Calculated properties

| compound | system | method | bond length Br-Ir (to the surface) [Å] | height above the adsorbate-free surface's top heavy atom [Å] |
|---|---|---|---|---|
| bare Ir(111) | Br atom (bonded to 3 Ir of the surface) of adsorbed atomic Br, coverage 0.98 per nm² | r2SCAN+rVV10 | 2.59 | 2.0 |